DFT results

crystal	space group	functional	remark	result
rhombohedral La₄Ti₃O₁₂	R3̄	an optimally tuned hybrid (PBE-based, with a spin-orbit correction)	-	calculated band gap indirectness (E_dir − Eg) from the optimally tuned hybrid 0.00 eV
monoclinic Cu₂Ga₂SeS₃	C2	an optimally tuned hybrid (PBE-based, with a spin-orbit correction)	-	calculated band gap indirectness (E_dir − Eg) from the optimally tuned hybrid 0.00 eV
tetragonal Ba₂CuScO₄	P4/mmm	an optimally tuned hybrid (PBE-based, with a spin-orbit correction)	-	calculated band gap indirectness (E_dir − Eg) from the optimally tuned hybrid 0.13 eV
tetragonal K₃W₂N₅	I4₁	an optimally tuned hybrid (PBE-based, with a spin-orbit correction)	-	calculated band gap indirectness (E_dir − Eg) from the optimally tuned hybrid 0.04 eV
TmAgW2O8	P2/c	an optimally tuned hybrid (PBE-based)	4f levels left out	calculated band gap indirectness (E_dir − Eg) from the optimally tuned hybrid 0.23 eV; tuned fraction of short-range exact exchange 40.4 %; position variance ⟨r²⟩ − ⟨r⟩² of the tuning Wannier function 0.82 Å²
trigonal Sc₄In₂O₉	P3̄c1	an optimally tuned hybrid (PBE-based, with a spin-orbit correction)	-	calculated band gap indirectness (E_dir − Eg) from the optimally tuned hybrid 0.00 eV
Al2SiTe	I-42d	an optimally tuned hybrid (PBE-based, with a spin-orbit correction)	-	calculated band gap indirectness (E_dir − Eg) from the optimally tuned hybrid 0.00 eV
Sr2GeSe4	Ama2	an optimally tuned hybrid (PBE-based, with a spin-orbit correction)	-	calculated band gap indirectness (E_dir − Eg) from the optimally tuned hybrid 0.09 eV
triclinic SrWN₃	P1	an optimally tuned hybrid (PBE-based, with a spin-orbit correction)	-	calculated band gap indirectness (E_dir − Eg) from the optimally tuned hybrid 0.28 eV
monoclinic TmCuW₂O₈	P2/c	an optimally tuned hybrid (PBE-based)	4f levels left out	calculated band gap indirectness (E_dir − Eg) from the optimally tuned hybrid 0.21 eV; tuned fraction of short-range exact exchange 27.5 %; position variance ⟨r²⟩ − ⟨r⟩² of the tuning Wannier function 3.08 Å²
tetragonal MgZnSnO₄	P4₃22	an optimally tuned hybrid (PBE-based, with a spin-orbit correction)	-	calculated band gap indirectness (E_dir − Eg) from the optimally tuned hybrid 0.17 eV
rhombohedral CdHf(BO₃)₂	R3̄	an optimally tuned hybrid (PBE-based, with a spin-orbit correction)	-	calculated band gap indirectness (E_dir − Eg) from the optimally tuned hybrid 0.58 eV
WO3	P21/c	an optimally tuned hybrid (PBE-based, with a spin-orbit correction)	-	calculated band gap indirectness (E_dir − Eg) from the optimally tuned hybrid 0.00 eV
trigonal CaCd₂As₂	P3̄m1	an optimally tuned hybrid (PBE-based, with a spin-orbit correction)	-	calculated band gap indirectness (E_dir − Eg) from the optimally tuned hybrid 0.00 eV
CaSc2O4	Pnma	an optimally tuned hybrid (PBE-based)	-	calculated band gap indirectness (E_dir − Eg) from the optimally tuned hybrid 0.00 eV; tuned fraction of short-range exact exchange 27.3 %; position variance ⟨r²⟩ − ⟨r⟩² of the tuning Wannier function 1.10 Å²
monoclinic Cu₂Ga₂Te₃S	C2	an optimally tuned hybrid (PBE-based, with a spin-orbit correction)	-	calculated band gap indirectness (E_dir − Eg) from the optimally tuned hybrid 0.00 eV